Computed values

r²SCAN+rVV10 predicts that the (13-41) surface of Ga3O3(AsO4) [R3m] has a surface formation energy of 1.61 J/m^2.

r2SCAN predicts that MnV6Ge [Pm-3] has a crystallographic density D_x of 6.87 g/cc, an energy relative to the most stable decomposition products of 28 meV/atom, a cohesive energy E_c of 4.62 eV/atom and a density of states at the Fermi level of 0.76 per eV per atom.

r2SCAN predicts that ordered ZnTe0.8Se0.2 [I-4] has a net spin moment of 0.00 μ_B/atom.

r2SCAN predicts that RhZr10Sb5 [I422] has a G of 56 GPa and a Young's modulus E of 145 GPa.

r2SCAN predicts that Ga2Zr4S [C2/m] has a crystallographic density D_x of 6.52 g/cc, an energy relative to the most stable decomposition products of 30 meV/atom, a cohesive energy E_c of 5.44 eV/atom and a density of states at the Fermi level of 0.69 per eV per atom.

r2SCAN predicts that Sr3ZnAl4 [Pmmn] has a lowest principal value of ρ_e-ph at room temperature from r2SCAN with any correction for spin-orbit interaction of 22.05 μΩ cm.

r2SCAN gives the Zr2N (210) surface [P42/mnm] a surface formation energy of 2.03 J/m^2.

r2SCAN predicts that Nb5In [Cmmm] has a bulk modulus B_0 of 163 GPa.

Boltzmann equation in r²SCAN, with Nd's mass set to 45 predicts that GaNd3Te2 [C2/m] (temperature: 300, mass of: Nd, mass: 45.0) has a mean relative phonon linewidth at room temperature (BTE, r2SCAN, one element's mass changed) of 0.73 %, an off-diagonal share of the phonon thermal conductivity at room temperature from r2SCAN Boltzmann transport with one atomic species assigned a different mass of 2.41 %, a four-phonon scattering fraction for heat-carrying modes at room temperature from the Boltzmann transport equation with r2SCAN and an altered atomic mass for one element of 5.3 % and a phonon MFP at 50% κ_L accumulation at room temperature from the r2SCAN BTE with the atomic mass of one element modified of 68.9 nm.

r2SCAN gives Heusler AlZrNi2 a G of 36 GPa and a Young's modulus E of 100 GPa.

Boltzmann equation in the hybrid HSE06 gives Ba3(AsO4)2 [R-3m] a coherence (tunnelling) conductivity normalised to total κ_L at room temperature (HSE06 + BTE) of 31.84 %, a HSE06 Boltzmann-transport lattice thermal conductivity anisotropy (highest/lowest direction) at room temperature of 1.26, a phonon thermal conductivity κ_ph in the direction where it is lowest, from the Boltzmann equation with HSE06 at room temperature of 0.92 W m-1 K-1, a HSE06-BTE average phonon linewidth normalized by frequency at room temperature of 7.01 % and a HSE06 lattice thermal conductivity κ_lat at room temperature, averaged over x, y and z of 0.999 W m-1 K-1.

r²SCAN with independent particles and HSE06's gap, at long wavelengths predicts that Al2Te5 [C2/m] has a static birefringence Δn (IPA) of 1.030 and a zero-frequency IPA refractive index n(0) of 3.40.

r2SCAN gives Ga3Ho2Si [Pmm2] an average volume per atom of 19.7 Å³/atom.

HSE06 gives Mg2ZnTe3 [Cc] a largest principal value of the lattice thermal conductivity tensor at room temperature (HSE06) of 11.41 W m-1 K-1.

r²SCAN with the gap of HSE06, with independent particles gives Er2Na2B2TeO10 [P21/c] an imaginary refractive index k of the film at 193 nm of 0.28 and a film n at 193 nm of 1.97.

Boltzmann equation in r²SCAN predicts that Nb8RaO14 [Pbam] has an off-diagonal share of κ_lat at room temperature with the r2SCAN meta-GGA of 7.30 %, a ratio of largest to smallest principal lattice thermal conductivity at room temperature from the phonon Boltzmann equation at the r²SCAN level of 1.40, a 300 K lattice thermal conductivity (LTC) in the lowest-κ direction from r2SCAN Boltzmann transport calculations of 5.23 W m-1 K-1, a mode-averaged phonon linewidth normalized by frequency at room temperature with the r2SCAN meta-GGA of 1.3 % and a mean κ_lat at room temperature obtained by solving the phonon Boltzmann equation with r2SCAN force constants of 6.10 W m-1 K-1.

r²SCAN+U predicts that VAuO4 [P-1] has a crystallographic density D_x of 7.20 g/cc and an energy relative to the most stable decomposition products of 70 meV/atom.

r2SCAN predicts that Ir6Ba7O19 [C2/m] has a G of 48 GPa and a Young's modulus E of 125 GPa.

HSE06+D3 gives SmO2H2Br [P21/m] (remark: 4f levels left out) a calculated E_g (direct) of 5.37 eV.

r²SCAN+rVV10 predicts that the Ag3GeTe4 (102) surface [I-42m] has a surface formation energy of 0.33 J/m^2.

r²SCAN+U predicts that Li4Ni3SnP4O16 [Pm] (remark: the magnetic order is undecided) has a net spin moment of 0.07 μ_B/atom.

r²SCAN+U predicts that CsFeO2 [Fd-3m] has an average volume per atom of 19.4 Å³/atom.

Boltzmann equation in r²SCAN predicts that lithium hexahydridoplatinate(IV) (Li2PtH6) [Fm-3m] has a mode-averaged phonon linewidth normalized by frequency at room temperature with the r2SCAN meta-GGA of 54.6 %.

r2SCAN gives a (100)-oriented surface of monocalcium aluminate (CaAl2O4) [Fd-3m] an ionisation energy of 5.42 eV.